a-InGaZnO4 obtained at a quenching rate of 3 K ps⁻¹, O atom (bonded to 2 In and 1 Zn; 3.20 Å from the defect) at an O vacancy (charge 0; the missing O was bonded to 1 In and 2 Ga; nearest metals Ga at 1.7 Å, In at 1.9 Å, Ga at 2.4 Å, In at 3.3 Å and Ga at 3.4 Å) by r²SCAN (remark: such values missed their lab check; a learned potential made the glass) → ¹⁷O quadrupolar coupling constant C_Q 4.76 MHz, asymmetry parameter η of the electric field gradient tensor 0.63